With r2SCAN+rVV10, we obtain for antipolar orthorhombic (Pbca) HfO2 with La on 12.5% of the cation sites and compensating vacancies on 3.12% of the O sites, with the dopants clustered on neighbouring sites (stress-free, Hf28La4O62 cell) a mean q_B(La) of 2.14 e, a mean q_B(Hf) of 2.72 e and a mean q_B(O) of -1.36 e.